Simulation summary

BaYAgTe3 (P2_1/m) by HSE06 => theoretical bandgap energy 1.2 eV
V6GaGe (Pm-3) by r2SCAN => relative change in magnetic moment per unit volumetric strain, (dM/M)/(dV/V) 9.92, bulk modulus B 142 GPa